DFT results

compound & symmetry & case & method & remark & calculated band gap Eg [eV] \\
\hline
rhombohedral In3ScBN5 & R3m & - & LAK & - & 0.84 \\
hexagonal potassium lithium telluride (KLiTe) & P6_3/mmc & - & DFT (r2SCAN) & - & 3.07 \\
orthorhombic zinc zirconium oxide (Zn2ZrO4) & Imma & - & hybrid DFT (HSE06) & - & 3.90 \\
trigonal Cu-In-Sn-Bi compound CuIn2SnBi & P3m1 & - & LDA (VWN) & - & 0.00 \\
SnGe3Si6 & R3m & -1.2% biaxial strain in the (0001) plane & r2SCAN0 & - & 1.23 \\
rhombohedral calcium zinc oxide (CaZn3O4) & R3m & - & HSEsol & - & 2.56 \\
cubic Li-Y-Au-In compound LiYAuIn & F-43m & - & MS-B86bl & doubtful: the gap is so narrow that the bands may be crossed or inverted & 0.09 \\
GaBr2I & P-1 & at 8 GPa & r2SCAN+D3(BJ) & - & 2.42 \\
BeZn3TeS3 & Cm & - & MN15 & - & 4.28 \\
Al2Tl2SSe3 & P3m1 & -3% biaxial strain in the (0001) plane & hybrid DFT (HSE06) & - & 0.19 \\
tetragonal magnesium cadmium sulfide (Mg2Cd3S5) & I-4m2 & cell parameters taken from Mg2Cd3Se5 & DFT (PBEsol) & - & 1.39 \\
La3CuSnSe7 & P63 & -2.4% biaxial strain in the (0001) plane & DFT (LDA) & - & 1.08 \\